Computed values

crystal & space group & system & functional & remark & result \\
\hline
a-In–Ga–Zn–O with cation ratio In:Ga:Zn = 10:1:1 & - & O atom (bonded to 3 In and 1 Zn; 2.83 Å from the defect) at an O vacancy (charge +2; the missing O was bonded to 2 In and 1 Zn; nearest metals In at 2.1 Å, Zn at 2.2 Å, In at 2.6 Å, In at 3.3 Å and In at 3.4 Å) & LAK on r2SCAN geometries & such values missed their lab check; a learned potential made the glass & C_Q (e²qQ/h) of ¹⁷O 1.45 MHz \\
oxygen vacancy (V_O) close to the interface between amorphous SiO$_2$ and amorphous InGaZnO$_4$ (model 2) & - & 0.4 Å into the amorphous SiO2 from interface 1, total charge +1, reaction: H in the O vacancy → the vacancy + H on a nearby anion & HSE06 & one path at one site in one model; an end point may not be fully relaxed; may include a change elsewhere in the stack; the products have a lower arrangement; not checked against measurements & reaction energy ΔE$_r$ (E$_{FS}$ − E$_{IS}$) 2.19 eV \\
p-OSG (SiCOH) with 2 CH3 per 3 Si (cell composition Si$_{27}$C$_{18}$O$_{45}$H$_{54}$) & - & one CO2 molecule, solute at rest in its lowest-energy site in one amorphous cell, centred 2.99 Å from the nearest atom of the solute-free host, minimum solute–host separation r(O–H) = 2.53 Å & r2SCAN+rVV10 & the glass is a bond-switching model & highest harmonic frequency of the guest (host atoms fixed) 2420 cm^-1; 2nd largest harmonic wavenumber of the guest species with the host immobilized 1360 cm^-1; guest harm. vib. freq. (3rd highest, glass fixed) 640 cm^-1; ω$_{harm}$ of the guest (4th highest mode, fixed host) 640 cm^-1; ω$_{harm}$ of the guest (5th highest mode, fixed host) 100 cm^-1; ω$_{harm}$ of the guest (6th highest mode, fixed host) 80 cm^-1 \\
low-density amorphous InGaZnO$_4$ (5.24 g/cm³) & - & O atom (bonded to 2 In and 1 Ga; to 1 In, 1 Ga and 1 Zn without the defect; 3.23 Å from the defect) at an O vacancy holding one H (charge +1; as H on metal; the missing O was bonded to 2 In and 2 Zn; nearest metals In at 2.2 Å, Zn at 2.3 Å, Zn at 3.2 Å, In at 3.3 Å and Ga at 3.5 Å) & r²SCAN & such values missed their lab check; a learned potential made the glass; includes a lasting rearrangement of the glass & C_Q (e²qQ/h) of ¹⁷O 4.43 MHz; η$_Q$ 0.61 \\
B$_2$H$_6$ adsorbed on the Ru(0001)(2×2)-O surface with O in hcp hollows at 1/4 ML & - & coverage 0.99 per nm², reacted: split into B2H5 (on Ru) and H (on Ru), 2 B-H bonds opened & RPBE & not checked against measurements; other products may be lower & ΔE$_{ads}$, reactive, from the gas phase (exothermic < 0) -0.72 eV \\
H$_3$PO$_4$-promoted hydrolytic cleavage of the Si–O bond of Si(NH$_2$)$_2$(OH)-OSiH$_3$ (a cluster representing silicon oxynitride) in water & - & plus 3 explicit H2O, etchant conc. 1 M, proceeding associatively & LC-ωPBE-D3(BJ)/SMD//B3LYP-D4 & this method missed its lab check & Gibbs energy of the eighth intermediate relative to the separated reactants (adduct, 25 °C) -27.3 kJ/mol; Gibbs energy of the ninth transition state relative to the separated reactants (Si-O breaks, 25 °C) -10.8 kJ/mol; Gibbs free energy change from the separated reactants to the product complex at 25 °C -56.0 kJ mol⁻¹ \\
threefold-coordinated Si atom bonded to two Ge and one O close to the interface between a HfO$_2$/SiO$_2$ bilayer and Si$_{0.75}$Ge$_{0.25}$(001) epitaxially strained to Si & - & 0.4 Å into the Si0.75Ge0.25 from interface 4, the lower (001) face of Si0.75Ge0.25 against SiO2, total charge 0, reaction: among the atoms of Si• + H2S, a step that breaks Hf-S and forms Si-S and Hf-H & r2SCAN + harmonic transition-state theory & one path at one site in one model; a more direct path may be much lower; only H's modes are counted, with one too many at the saddle; no tunnelling; not checked against measurements & k$_f$,H/k$_f$,D at 125 °C 1.6; k$_f$,H/k$_f$,D at 400 °C 1.3; factor by which the reverse reaction is faster with hydrogen than with deuterium at 125 °C 0.7; factor by which the reverse reaction is faster with hydrogen than with deuterium at 400 °C 0.8 \\
N-doped amorphous In-Zn-O (one N_O, In:Zn = 1:3) & - & charge 0, with N bonded to Zn at 1.95 Å, Zn at 1.98 Å, In at 2.17 Å, In at 2.39 Å & r²SCAN & a learned potential made the glass & Bader partial charge on that nitrogen -1.23 e \\
4H-SiC & - & P dopant on a Si site next to H at an interstitial site, Si(h) site, total magnetization 1 μ_B (q = +1) and 0 μ_B (q = 0), metastable structure at q = 0 & HISS + one-dimensional multiphonon theory with HSE06 coupling & one charge is never the lowest (negative U); from an extrapolated curve; other routes probably dominate; such values missed their lab check badly, and real capture can be far faster & electron capture cross-section σ$_n$ at 300 K via direct multiphonon emission, defect charge q = +1 before capture 2.1e-21 cm² \\
the reaction MoCp(CO)2(NO)(g) + 17/18 O3(g) → Mo(s) + 5/6 CpH(g) + 2 CO2(g) + 5/6 CO(g) + NO(g) & - & - & ωB97M-V with measured sublimation enthalpies & this method missed its lab check & reaction enthalpy at 298 K -7.18 eV \\
manganese on the Si sublattice at the Σ11 (113)[1$\bar{1}$0] symmetric tilt grain boundary in fluorite CoSi$_2$ & - & GB solute coverage = 1.07 atoms nm⁻² & PBEsol + Landauer transport & the same calculation in r2SCAN missed its lab check on pure metals' clean boundaries; what a magnetic solute adds depends strongly on the functional; may not be converged & RA_↑ 2.81 fΩ m²; spin-down areal resistance 3.50 fΩ m² \\
dissociative electron attachment to gas-phase SnF$_3$Cl yielding F⁻ and SnF$_2$Cl & - & - & B2GP-PLYP-D3(BJ)//ωB97X-D3(BJ) & not checked against measurements & thermodynamic threshold energy at 0 K 1.17 eV \\
monoclinic ZrO$_2$ & - & Cu dopant on a Zr site, charge +2, spin 3/2, about C1 symmetry, nucleus: Cu with 4 O at 1.80 to 1.84 Å, part of the defect, 1.84 Å from the atom with the most spin & HSE06 & a lower, rearranged state exists; the ground state is unsure & Voronoi spin population of the atom 0.005 electrons; PAW-sphere s spin population of the atom -0.004 electrons; p contribution to the site's PAW-sphere spin magnetisation -0.004 electrons; integrated d spin density inside the atomic PAW sphere 0.015 electrons \\
the gas-phase ion-pair formation e⁻ + NbOCl3 → NbOCl2⁺ + Cl⁻ + e⁻ & - & - & CCSD(T)//ωB97X-D3(BJ) & not checked against measurements; some of this molecule's thresholds have a large triples correction & thermodynamic threshold energy at 0 K 9.60 eV \\
[WO$_2$(C$_9$H$_6$NO)(OH)(H$_2$O)](aq) & - & distorted octahedral, singlet, ligand bound by 1 phenolic O and 1 ring N; ligand, in any protonation state: 8-hydroxyquinolinate & B3LYP-D4/C-PCM with no outer waters & - & largest harmonic vibrational wave number ν̃ 3821 cm^-1 \\
gas-phase reaction Bi(OMe)3 + NH3 → Bi(NH2)(OMe)2 + MeOH & - & - & transition-state theory on r2SCAN-D4//PBE0-D3(BJ) & not checked against measurements; the saddle lies below the separated products; the barrier from the reactants' complex may be much higher & log10(k$_{obs}$/s⁻¹) under pseudo-first-order conditions, 100 Pa co-reactant, 200 °C 0.0; log10(k$_{obs}$/s⁻¹) under pseudo-first-order conditions, 100 Pa co-reactant, 300 °C 0.5; log10(k$_{obs}$/s⁻¹) under pseudo-first-order conditions, 100 Pa co-reactant, 400 °C 0.8 \\
hafnon (HfSiO$_4$) & - & missing Hf atom next to H at an interstitial site, charge -3, atom: O with 1 H at 0.98 Å, 1 Si at 1.64 Å and 1 Hf at 2.25 Å, 1.0 Å from the defect & PBEsol ΔSCF on r2SCAN geometries & such values missed their lab check & O 1s core-electron binding energy shift (ΔCEBE) relative to the pristine lattice 0.83 eV \\
the reaction SiI2OH* → SiI2* + OH* on Si-terminated tetragonal MoSi2(112) & - & - & rev-vdW-DF2 & this method missed its lab check; the saddle is mainly another motion than the bond's breaking & activation energy (E$_a$) relative to the adsorbed reactant state 0.16 eV \\
TS1 for Si–Ge cleavage by HF in the SiGe cluster model Si(GeH$_3$)$_2$(OH)-GeH$_3$ in aqueous solution & - & 3 further explicit waters, etchant at 1 mol/L, associative path; at this point: Si-F forms and 2 H transfers & ωB97M-V/SMD//B3LYP-D4 & - & Si-Ge WBO (bond to leaving group) 0.79; IAO atomic charge at the Si centre 0.82 e; IAO charge q(Ge) of the leaving atom 0.04 e; Wiberg bond order of the Si–F bond being formed 0.30 \\
gaseous RhHCl4 & - & - & PW6B95-D3(BJ)//ωB97X-D3(BJ) & the singlet is spin-contaminated, so the true gap may be twice this; a species has a lower, rearranged form & ΔE(triplet → singlet) 5.4 kJ mol⁻¹ \\
aqueous oxidation of the Si-Ge bond of SiH-Ge at a corner of a ten-atom cage cut from silicon and capped with H, as on a (111) face, with Si elsewhere (a cluster model of SiGe) by H2O2 & - & 3 extra explicit H2O, [etchant] = 1 M, multistep oxidation pathway & r2SCAN-D4/SMD//B3LYP-D4 & this method missed its lab check; in ωB97M-V/SMD it lies below a neighboring minimum, so is no barrier from that side & free energy of TS1 with respect to the isolated reactants at 25 °C (Si–O formation with 2 H transfers) 79.7 kJ mol⁻¹ \\
bulk crystalline AgCl & Fm-3m & etch reaction AgCl(s) + SMe2(g) → AgCl(SMe2)(g) & RPBE//r2SCAN+rVV10 & only r2SCAN+rVV10 has a lab check's verdict & ΔE$_{rxn}$ per atom removed (overall reaction) -0.08 eV \\
W & Pm$\bar{3}$n & Ru impurity & RPBE on r2SCAN geometries & the same calculation in r2SCAN missed its lab check & equilibrium activation enthalpy of interstitial diffusion, with its most stable site as the zero of energy 7.08 eV \\
ScPd & Pm-3m & (111) top surface, current along [10-1], single crystal with fully diffuse surfaces & r2SCAN + a Boltzmann size-effect model & not checked against measurements; its bulk resistivity comes from a calculation that missed its lab check & electrical resistivity as a 5 nm thin film at 295 K 19.9 uOhm cm; electrical resistivity as a 10 nm thin film at 295 K 14.9 uOhm cm; electrical resistivity as a 20 nm thin film at 295 K 12.4 uOhm cm \\
F_O in amorphous In-Ga-Zn-O (In:Ga:Zn = 3:1:2) & - & O site with Ga–O = 1.90 Å and In–O = 2.04, 2.20 Å before defect formation & HSE06 (relaxed in HSE06) & a learned potential made the glass; not checked against measurements; one site in one model & (-/+) transition level below the conduction band -0.90 eV \\
LaBi & Fm-3m & r2SCAN structure & PBEsol & without dispersion, so weakly bound layers or chains may lie too far apart & Sharvin conductance per unit area through the (001) plane 0.0627 ×10¹⁵ S/m²; Sharvin conductance per unit area through the (110) plane 0.0648 ×10¹⁵ S/m²; Sharvin conductance per unit area through the (111) plane 0.0668 ×10¹⁵ S/m² \\
the gas-phase ion-pair formation e⁻ + MoCl → Mo⁺ + Cl⁻ + e⁻ & - & - & ωB97M-V//ωB97X-D3(BJ) & not checked against measurements & thermodynamic threshold energy at 0 K 7.18 eV \\
AlOs & Pm$\bar{3}$m & substitutional Al on the Os sublattice paired with a single Os vacancy & PBEsol & the same calculation in r2SCAN missed its lab check on diffusion in compounds & effective formation energy at 300 °C and exact stoichiometry 2.47 eV \\
silicon-doped tetragonal HfO$_2$ (space group P42/nmc) with clustered, neighbouring dopants occupying 12.5% of the cation sites & - & no applied stress or strain, modeled with a Hf$_{28}$Si$_4$O$_{64}$ cell & LDA & not checked against measurements; the tetragonal cell is distorted, and is tetragonal only on average & tr(ε$_∞$)/3 4.97 \\
α-quartz SiO$_2$ & P3$_2$21 & As dopant on a Si site next to a P dopant on a Si site, charge +1, spin 1/2, about C1 symmetry, nucleus: O with 1 Si at 1.65 Å and 1 As at 1.78 Å, 1.78 Å from the atom with the most spin & PBEsol on HSE06 geometries & this charge is never the stable one & ¹⁷O A$_{iso}$ -53.7 MHz; axial component of the ¹⁷O hyperfine tensor, (A∥ − A$_{iso}$)/2 -39.7 MHz; ¹⁷O NQCC -5.96 MHz; Voronoi spin population of the atom 0.229 electrons \\
O atom transfer from adsorbed CH$_3$C(CH$_3$)O to the Al-terminated Al$_3$Ti(110) surface, leaving CH$_3$CCH$_3$* & - & - & optB88-vdW//rev-vdW-DF2 & not checked against measurements & Δ$_r$E for separately adsorbed species -1.25 eV \\
amorphous In-Ga-Zn oxide (In:Ga:Zn = 1:1:2) & - & Ga atom (bonded to 4 O; 3.36 Å from the defect) at an O vacancy (charge +2; the missing O was bonded to 2 In and 2 Zn; nearest metals Zn at 2.0 Å, In at 2.4 Å, In at 2.4 Å, Zn at 3.0 Å and Ga at 3.4 Å) & r²SCAN & such values missed their lab check; a learned potential made the glass; includes a lasting rearrangement of the glass & NQCC C_Q for Ga-71 -19.6 MHz; η$_Q$ 0.47 \\